Calculated properties

CH3CCCCH/Mo(110) adsorption system by r²SCAN+rVV10//rev-vdW-DF2 (remark: the same calculation in rev-vdW-DF2 missed its lab check) -> energy of adsorption (negative = exothermic) -6.14 eV, formation energy relative to CH4(g) and H2(g) 3.94 eV
V_O in a-Ga-Zn-O (Ga:Zn = 1:1), EF at CBM, ½O2 as reference state, 162-atom structure no. 4 by DFT-r2SCAN (remark: a learned potential made the glass; not checked against measurements; corrected for the glass's own relaxation) -> E_f + Em (lowest formation energy, long-range migration barrier), q = +2 4.54 eV